DFT results

At the r²SCAN level, the (111) facet of B19 WIr [Pmma] shows a specific surface energy of 3.23 J/m2.

According to r²SCAN, the (001) facet of Cu2HgSiSe3S [Cm] (remark: may be polar) has a specific surface energy of 0.79 J/m2.

According to PBEsol, the (001) facet of CaTi2SnO6 [Amm2] (remark: may be polar) has a specific surface energy of 0.93 J/m2.

At the r²SCAN level, the (212) facet of ordered Zr0.5Ti0.5Zn [P4/mmm] (remark: perhaps lowered by a distortion) shows a specific surface energy of 2.00 J/m2.

According to r²SCAN, the (231) surface of MnRhGe [Ima2] has a specific surface energy of 1.45 J/m2.

According to r²SCAN, the (011) surface of La2CuSnO6 [P21/m] has a specific surface energy of 1.17 J/m2.

At the PBEsol level, the (10-13) facet of Zr2Ni3Si [P6_3/mmc] (without spin polarization) shows a specific surface energy of 2.27 J/m2.

According to r²SCAN, the (11-20) facet of Ni4Al3Si [R3] (without spin polarization) has a specific surface energy of 2.07 J/m2.

According to r²SCAN, the (101) facet of Co2Be [I4/mmm] has a specific surface energy of 2.72 J/m2.

According to r²SCAN+rVV10, the (110) surface of Pd3Bi2S2 [I213] has a specific surface energy of 0.79 J/m2.

At the PBEsol level, the (113) facet of higher manganese silicide Mn4Si7 (without spin polarization) (remark: may be polar) shows a specific surface energy of 2.65 J/m2.

At the r²SCAN level, the (100) surface of NbVO5 [Pnma] shows a specific surface energy of 0.47 J/m2.

At the r²SCAN level, the (401) surface of V2Ga5 [P4/mbm] shows a specific surface energy of 1.59 J/m2.

According to r²SCAN, the (001) surface of Sm3WO7 [C2221] has a specific surface energy of 1.26 J/m2.

At the r²SCAN level, the (111) surface of Mo2BC [Cmcm] shows a specific surface energy of 1.87 J/m2.

At the r²SCAN level, the (110) surface of alpha-ThSi2-type LaSi2 [I41/amd] shows a specific surface energy of 0.83 J/m2.